DFT results

V_O with added N near the a-Al₂O₃/a-InGaZn₄O₇ interface, 1.9 angstroms inside the Al₂O₃ (amorphous) from interface 1 by HISS (remark: one site in one model; includes a wider rearrangement of the stack; the same calculation in HSE06 missed its lab check) -> trap energy E_T − E_V for the +4/0 transition, with respect to the a-InGaZn₄O₇ valence band 2.38 eV